compound & symmetry & functional & result \\
\hline
CuF6Mn & R-3, rhombohedral & r2SCAN+U shifted to the HSE06 gap & direct optical absorption onset E_onset at 1 μm⁻¹ 3.30 eV; computed onset–gap separation (E_onset − E_gap) 0.22 eV; direct optical absorption onset E_onset at 10 μm⁻¹ 3.32 eV; α_dir(589 nm) 0.00 per μm; photovoltaic efficiency limit of a 0.5 μm film from direct optical transitions 1.7 % \\
LaPd2Au & Pmma & r2SCAN meta-GGA & number of electrons in occupied 5d states per La atom 2.0; La 5d-band center vs. E_F (occupied states) -2.95 eV; number of electrons in occupied 4f states per La atom 0.2; La 4f-band center vs. E_F (occupied states) -2.58 eV; number of electrons in occupied 4d states per Pd atom 9.3; Pd 4d-band center vs. E_F (occupied states) -2.98 eV \\